DFT results

bare RuAl(110), Cl atom (bonded to Mo, and to Ru of the surface; one of 4 alike) of intact adsorbed MoCl5, coverage 1.00 per nm² by PBEsol ΔSCF on r²SCAN+rVV10 geometries (remark: not checked against measurements; at best metastable, as a reacted form is lower) -> Cl 2p3/2 binding energy shift relative to Cl bonded to H in gas-phase HCl (work function of the adsorbate-free surface added) -4.15 eV
Si(100)-(2×1), with one H on each dimer atom, Cl atom (bonded to Si of the surface) of reacted ClF3 (split into Cl (on Si) and 3 × F (on Si)), coverage 0.85 per nm² by HSE06 ΔSCF on r²SCAN+rVV10 geometries (remark: not checked against measurements; other products may be lower) -> Cl 2p3/2 chemical shift referenced to the chlorine atom bonded to 3 F in the free ClF3 molecule -9.36 eV
amorphous Al2O3 bearing 7.2 OH groups per square nanometer, Cl atom (in Cl3Hf; bonded to Hf; Cl-Hf 2.36 Å) of the adsorbed product of the step O-H* + HfCl4 → O-HfCl3* + HCl, adsorbed at a surface density of 0.90 × 10¹⁴ per cm² by r²SCAN ΔSCF on r²SCAN+rVV10 geometries (remark: not checked against measurements; one small patch, and a learned potential made the glass; the surface is metastable, as it has a lower form; the product may have lower forms) -> ΔBE(Cl 2p3/2) vs. Cl bonded to Hf in HfCl4(g) -2.85 eV, Cl 2p3/2 CLS in the initial-state approximation, relative to Cl bonded to Hf in isolated HfCl4 molecules -1.99 eV, Cl 2p3/2 final-state shift (screening part only) vs. Hf-bonded Cl in HfCl4(g) -0.86 eV
adsorbate-free Ru (0001) facet, Cl atom (in Cl3Ti; bonded to Ti, and to 2 Ru of the surface) of the adsorbed product of the step TiCl4 → TiCl3* + Cl*, adsorbed at a surface density of 0.99 × 10¹⁴ per cm² by RPBE ΔSCF on r²SCAN+rVV10 geometries (remark: not checked against measurements; the product may have lower forms) -> Cl 2p3/2 binding energy shift relative to Cl bonded to Ti in gas-phase TiCl4 (work function of the adsorbate-free surface added) -1.90 eV
clean NiSi(010) (Pnma setting, b the shortest axis), Cl atom (bonded to Si, and to Si of the surface) of intact adsorbed SiCl4, adsorbed at a surface density of 0.89 × 10¹⁴ per cm² by RPBE ΔSCF on r²SCAN+rVV10 geometries (remark: not checked against measurements; the thin slab distorts; the surface is metastable, as it has a lower form; at best metastable, as a reacted form is lower) -> Cl 2p3/2 binding energy shift relative to Cl bonded to Si in gas-phase SiCl4 (work function of the adsorbate-free surface added) -2.43 eV
amorphous SiO2 with 4.1 OH per nm², Cl atom (in Cl2HOSi; bonded to Si; one of 2 alike) of the adsorbed product of the step O-SiCl3* + H2O → O-SiCl2(OH)* + HCl (earlier: SiCl4 binds at O-H and loses Cl as HCl), coverage 0.69 per nm² by PBEsol ΔSCF on r²SCAN+rVV10 geometries (remark: not checked against measurements; one small patch, and a learned potential made the glass; the surface is metastable, as it has a lower form; the product may have lower forms) -> ΔBE(Cl 2p3/2) vs. Cl bonded to Si in SiCl4(g) -0.82 eV
adsorbate-free Mo (110) facet, Cl atom (in Cl4W; bonded to W, and to 2 Mo of the surface) of the adsorbed product of the step WCl5 → WCl4* + Cl*, adsorbed at a surface density of 0.89 × 10¹⁴ per cm² by RPBE ΔSCF on r²SCAN+rVV10 geometries (remark: not checked against measurements; the product may have lower forms) -> Cl 2p3/2 binding energy shift relative to Cl bonded to H in gas-phase HCl (work function of the adsorbate-free surface added) -3.69 eV
hydroxylated β-Ga2O3(010), with 5.8 terminal OH and 5.8 bridging OH per nm², Cl atom (in Cl3Hf; bonded to Hf; one of 2 alike) of the adsorbed product of the step O-H* + HfCl4 → O-HfCl3* + HCl, coverage 0.73 per nm² by r²SCAN ΔSCF on r²SCAN+rVV10 geometries (remark: not checked against measurements; the product may have lower forms) -> ΔBE(Cl 2p3/2) vs. Cl bonded to Hf in HfCl4(g) -2.36 eV, Cl 2p3/2 CLS in the initial-state approximation, relative to Cl bonded to Hf in isolated HfCl4 molecules -1.44 eV, Cl 2p3/2 final-state shift (screening part only) vs. Hf-bonded Cl in HfCl4(g) -0.92 eV
amorphous InGaZnO4 bearing 6.9 OH groups per square nanometer, Cl atom (in ClHSi; bonded to Si; accepting an H bond from O) of the adsorbed product of the step O-H* + O-SiHCl2* → (O)2SiHCl* + HCl (earlier: SiHCl3 binds at O-H and loses Cl as HCl), adsorbed at a surface density of 0.86 × 10¹⁴ per cm² by HSE06 ΔSCF on r²SCAN+rVV10 geometries (remark: not checked against measurements; one small patch, and a learned potential made the glass; the surface is metastable, as it has a lower form; the product may have lower forms) -> ΔBE(Cl 2p3/2) vs. Cl bonded to Si in SiHCl3(g) -2.06 eV
clean AlN(10-10), Cl atom (in Cl3Si; bonded to Si, and to Al of the surface) of reacted SiCl4 (split into Cl3Si (on Al and N) and Cl (on Al)), adsorbed at a surface density of 1.08 × 10¹⁴ per cm² by r²SCAN ΔSCF on r²SCAN+rVV10 geometries (remark: not checked against measurements; other products may be lower) -> ΔBE(Cl 2p3/2) vs. Cl bonded to Si in SiCl4(g) -1.22 eV, Cl 2p3/2 CLS in the initial-state approximation, relative to Cl bonded to Si in isolated SiCl4 molecules 0.30 eV, Cl 2p3/2 final-state shift (screening part only) vs. Si-bonded Cl in SiCl4(g) -1.52 eV
β-Si3N4(0001) with 6.0 NH2 and 6.0 NH per nm², Cl atom (bonded to Ge; Cl-Ge 2.37 Å; one of 2 alike) of intact adsorbed GeCl4, coverage 0.67 per nm² by HSE06 ΔSCF on r²SCAN+rVV10 geometries (remark: not checked against measurements; a bond of the surface opens) -> ΔBE(Cl 2p3/2) vs. Cl bonded to Ge in GeCl4(g) -5.00 eV
bare m-HfO2(-111) surface, Cl atom (bonded to Hf of the surface) of reacted Si2Cl6 (split into Cl4Si2 (on Hf and O) and 2 × Cl (on Hf)), adsorbed at a surface density of 0.76 × 10¹⁴ per cm² by r²SCAN ΔSCF on r²SCAN+rVV10 geometries (remark: not checked against measurements; other products may be lower) -> ΔBE(Cl 2p3/2) vs. Cl bonded to Si in Si2Cl6(g) -3.36 eV, Cl 2p3/2 CLS in the initial-state approximation, relative to Cl bonded to Si in isolated Si2Cl6 molecules -1.99 eV, Cl 2p3/2 final-state shift (screening part only) vs. Si-bonded Cl in Si2Cl6(g) -1.37 eV
Si0.5Ge0.5(100)(2×1) surface with one hydrogen atom bonded to each end of every dimer, Cl atom (bonded to Ge of the surface) of reacted SOCl2 (split into ClOS (on Si) and Cl (on Ge)), adsorbed at a surface density of 0.82 × 10¹⁴ per cm² by HSE06 ΔSCF on r²SCAN+rVV10 geometries (remark: not checked against measurements; one random arrangement of the alloy; other products may be lower) -> ΔBE(Cl 2p3/2) vs. Cl bonded to S in SOCl2(g) -3.15 eV
bare W(110), Cl atom (in C10H9ClHf; bonded to Hf, and to 2 W of the surface) of reacted HfCp2Cl2 (split into C10H9ClHf (on W), H (on W) and Cl (on W)), coverage 0.88 per nm² by PBEsol ΔSCF on r²SCAN+rVV10 geometries (remark: not checked against measurements; other products may be lower) -> core-level Cl 2p3/2 binding-energy shift (relative to Cl bonded to Hf in gaseous HfCp2Cl2, after adding the adsorbate-free surface's work function) 0.13 eV
adsorbate-free Co (0001) facet, Cl atom (in Cl2MoO; bonded to Mo) of reacted MoOCl4 (split into Cl2MoO (on Co) and 2 × Cl (on Co)), adsorbed at a surface density of 1.19 × 10¹⁴ per cm² by r²SCAN ΔSCF on r²SCAN+rVV10 geometries (remark: not checked against measurements; other products may be lower) -> Cl 2p3/2 binding energy shift relative to Cl bonded to Mo in gas-phase MoOCl4 (work function of the adsorbate-free surface added) -2.57 eV, Cl 2p3/2 BE shift, initial-state part (adsorbate-free surface WF added, reference: Cl bonded to Mo in gas-phase MoOCl4) -0.46 eV, final-state component ΔE_final of the Cl 2p3/2 shift from Cl bonded to Mo in MoOCl4 gas, after addition of the work function of the surface without adsorbate -2.11 eV
bare NiAl(110), Cl atom (bonded to Al and 2 Ni of the surface) of reacted GeCl4 (split into Cl3Ge (on Al and Ni) and Cl (on Al and Ni)), coverage 1.08 per nm² by RPBE ΔSCF on r²SCAN+rVV10 geometries (remark: not checked against measurements; other products may be lower) -> Cl 2p3/2 binding energy shift relative to Cl bonded to Ge in gas-phase GeCl4 (work function of the adsorbate-free surface added) -2.89 eV